Within vdW-DF-cx, Sn2In2CdMg3Sr2 [C2, #5] (remark: doubtful: it includes the strain energy of another functional's geometry) is found to have an energy of mixing from SrMg2InSn and SrCd2InSn in the I4mm structure of -5.932 meV/atom.